{"formula": "Hf(CH3)Cp2 adsorbed on Si-terminated HfSi(210) (axes b < c < a)", "xc": "optB88-vdW//rev-vdW-DF2", "remark": "the same calculation in rev-vdW-DF2 missed its lab check", "formation energy (against Hf(s), CH4(g) and H2(g)) [eV]": 8.75}
{"formula": "aqueous cleavage of the Ga-N bond of Ga(OH)₂(H₂O)-NHGa(OH)₂(H₂O) (a cluster model of GaN) by oxalic acid", "case": "3 further explicit waters, etchant at 1 mol/L, a path on which the metal first binds the new group", "xc": "ωB97M-V/SMD//B3LYP-D4", "remark": "this method missed its lab check; includes the metal's uptake of water; the metal may hold too few waters; forms with a further bridge, which can be much lower, were left out", "electronic energy of the reactant complex relative to the separated reactants [kJ/mol]": -107.2, "electronic energy of the first transition state relative to the separated reactants (Ga-O forms and H transfer) [kJ/mol]": -100.6, "electronic energy of the first intermediate relative to the separated reactants (with the bond whole and a new group other than water on the metal) [kJ/mol]": -120.1, "electronic energy of the second transition state relative to the separated reactants (Ga-O forms) [kJ/mol]": -116.6, "electronic energy of the second intermediate relative to the separated reactants (with the bond whole and a new group other than water on the metal) [kJ/mol]": -166.7}
{"formula": "β-Si₃N₄(0001) covered with NH₂ (6.0 nm⁻²) and NH (6.0 nm⁻²)", "case": "one impact of a neutral 25 eV Ar atom, incident along the normal, aimed at a point 0.1 Å from the highest Si atom, on a line that passes 0.52 Å from H 0.9 Å above the top and 0.98 Å from N at the top, slab at 0 K, depths below the host's highest atom, negative above it", "xc": "r2SCAN molecular dynamics", "remark": "one trajectory, not a mean", "gain in potential energy (at 1.2 fs) [eV]": -0.01, "gain in potential energy (at 7.1 fs) [eV]": 0.04, "gain in potential energy (at 13 fs) [eV]": 0.72, "gain in potential energy (at 19 fs) [eV]": 3.59, "gain in potential energy (at 25.7 fs) [eV]": 5.87, "gain in potential energy (at 34 fs) [eV]": 6.65}
{"formula": "Au adatom on freestanding 1L-WSe₂ (2H, biaxial strain ε = +4%)", "xc": "dielectric-dependent range-separated hybrid r2SCAN", "remark": "a charge is only barely stable", "most stable charge with Fermi level in mid gap [e]": 0.00, "highest stable charge [e]": 1, "lowest stable charge [e]": -1}
{"formula": "polar o-phase (Pca21) Hf₀.₅Zr₀.₅O₂ (001) layer between two grounded Si-terminated CoSi₂ (001) contacts", "case": "8 cation planes thick, ordered alloy, fluorite-type CoSi2 strained to fit the film, abrupt single-domain model, polarization counted from cubic fluorite, with 1 O added for each outermost cation at its top interface, polarized away from the top interface", "xc": "TASK on r2SCAN+rVV10 geometries", "remark": "the same calculation in HSE06 missed its lab check; the electrode is strained by up to 5.1%", "electron barrier (interface that the polarization points away from) [eV]": 1.73, "electron barrier (interface that the polarization points toward) [eV]": 1.86, "hole barrier (interface that the polarization points away from) [eV]": 3.59, "hole barrier (interface that the polarization points toward) [eV]": 3.45}
{"formula": "amorphous 1:2:1 indium-gallium-zinc oxide", "case": "Zn atom (bonded to 4 O at 1.94 to 2.02 Å), defect-free, quenched sample 8", "xc": "HSE06 on r2SCAN geometries", "remark": "such values missed their lab check; a learned potential made the glass", "quadrupole coupling C_Q of ⁶⁷Zn [MHz]": 15.7}
{"formula": "a Ga vacancy near the interface of pseudomorphic In0.5Ga0.5As on InP(001)", "case": "8.1 Å into the In0.5Ga0.5As from interface 1, at a site bonded to 4 As", "xc": "DFT-HSE06", "remark": "one site in one model; the defect moves or rebonds away from this site; this method missed its lab check", "isotropic In-115 hyperfine coupling of the atom with the most spin (charge state +2) [MHz]": 718.4}
{"formula": "aqueous conversion of [Zn(NO3)3(H2O)3]⁻ (octahedral, singlet, ligand bound by 3 O) to [Zn(NO3)3(H2O)]⁻ (octahedral, singlet, ligand bound by 5 O)", "case": "balanced by liquid water; ligand, in any protonation state: nitrate", "xc": "PBE0-D3(BJ)/SMD//B3LYP-D4 with no outer waters", "remark": "not checked against measurements", "standard Gibbs energy change at 25 °C [kJ/mol]": -6.0}
{"formula": "hexagonal lanthanum oxide", "case": "complex of a substitutional Y impurity at the La site and a substitutional Y impurity at the La site (Y_La–Y_La), charge -1, spin 1/2, about C1 symmetry, nucleus: La with 7 O at 2.36 to 2.89 Å, 3.73 Å from the atom with the most spin", "xc": "r2SCAN on HSE06 geometries", "remark": "the defect's images may have set the spin's place; the isotropic part lacks core polarization", "isotropic ¹³⁹La hyperfine coupling a [MHz]": -13.2, "axial ¹³⁹La hyperfine coupling b (A∥ = a + 2b) [MHz]": 3.08}
{"formula": "a-SiO₂ (4.1 OH/nm²)", "case": "etch step (*O)3SiF + SF4(g) → (*O)2SiF2 + *OSF3 (SF4 breaking the Si-O back bond), at the Si that starts bonded to F at 1.58, O at 1.60, O at 1.61 and O at 1.63 Å, whose 1.60 Å bond breaks, 1.45 nm² cell", "xc": "HSE06-D3(BJ)//r2SCAN+rVV10", "remark": "not checked against measurements; one patch of a glass that a learned potential made; one site of one small amorphous model; the reference surface relaxed to a lower form; the surface is metastable, as it has a lower form", "reaction energy (from the separated reactants to the product, at the best site found) [eV]": -1.61}
{"formula": "monoclinic hafnium oxide", "sg": "P2₁/c, monoclinic", "case": "complex of a substitutional F impurity at the O site and a substitutional In impurity at the Hf site (F_O–In_Hf), on the O site with 3 Hf neighbours at a mean 2.08 Å, net spin 1 μB at charge -1 and 0 μB at charge -2", "xc": "DD-r2SCAN", "remark": "one charge is never the lowest (negative U); it has rearranged away from the named sites; such values missed their lab check", "vertical photoionization energy (electron release from charge -2) [eV]": 3.74}
{"formula": "ordered Hf₀.₅Zr₀.₅O₂", "sg": "Pc, monoclinic", "case": "substitutional N impurity at the O site (N_O), on the O site with 2 Hf + 2 Zr neighbours at a mean 2.19 Å, net spin 1 μB at charge +6 and 0 μB at charge +5", "xc": "DFT-HSE06", "remark": "it has rearranged away from the named sites; one charge is never the lowest (negative U); an unsure charge correction; the carrier changes its orbital on the way; a lower structure may be missing; the host also self-traps holes; such barriers missed their lab check, and real ones can be far lower", "classical capture barrier from the configuration-coordinate curves (hole capture at charge +5) [eV]": 0.28}